DFT results

Calculations on MoHfFeAl (P4mm) with SevenNet-0 (machine-learned potential) yield a Hill shear modulus of 47.37 GPa, a VRH Young's modulus of 129.0 GPa, a C11 of 212.0 GPa, a C12 of 131.3 GPa, a C13 of 136.1 GPa and a C33 of 175.2 GPa. Calculations on PtTa3 (Pm-3n) with DFT-PBEsol yield a Hill shear modulus of 104.3 GPa, a VRH Young's modulus of 273.7 GPa, a C11 of 464.3 GPa, a C12 of 131.9 GPa, a C44 of 75.64 GPa and a Poisson's ratio (Hill) of 0.312.